Calculated properties

[r²SCAN] interstitial O defect in the near-interface region of a SiO2/4H-SiC(11-20) stack, 0.8 Å inside a-SiO2 from interface 1, Si coordination number 2 (q = 0) and 2 (q = -2) (remark: one site in one model; shallow levels aren't counted; includes a wider rearrangement of the stack; its rebonding leaves an atom further out short of a bond; the defect moves or rebonds away from this site; its depth differs with its charge): most stable defect charge state at the valence-band edge of 4H-SiC = 0.00 e, equilibrium defect charge with EF aligned to the bottom of the conduction band of 4H-SiC = -2 e